Computed values

DFT-PBEsol run on GdNi3PdIn [R3m] finished: mean density of states in a window of roughly ±0.4 eV centred on E_F = 0.739 states/eV per atom, spin polarization ratio near the Fermi energy = 0.80 %, highest spin magnetic moment among all atomic sites = 6.959 μ_B
DFT-PBEsol run on F6 Fe1 Y1 [Fm3̄m], (001) face, 12.3 Å film finished: specific surface energy = 0.57 J m⁻²
DFT-r2SCAN run on In2 Sb1 Ti5 [I4/mmm] finished: volume per atom = 18.3 A^3/atom
DFT-r2SCAN run on Au1 O3 Sc1 [Cmmm], neutral gold interstitial, 30-atom cell finished: max. displacement of host atoms = 1.254 angstrom